First-principles data

Calculations on a 2D sheet of GeSb2Se2Te2 (+0.75% uniaxial strain along a shortest lattice vector) with HSE06@PBE yield a calculated smallest direct gap of 1.004 eV. With r2SCAN+D3(BJ), we obtain for MgZn3O4 (Amm2) (-3.6% uniaxial strain along [010], other dimensions held) a strain-induced change in total energy of 10.97 meV/atom and a uniaxial normal stress (compression negative) of -8.326 GPa. With HSEsol, we obtain for scandium aluminum bismuth oxide (Sc2AlBiO6) (R3) a calculated smallest direct gap of 3.898 eV. With LDA, we obtain for gamma-Ge3N4 (+1% uniaxial strain along [110]) (remark: doubtful) a directionally averaged hole effective mass (harmonic mean) of 0.818 m0.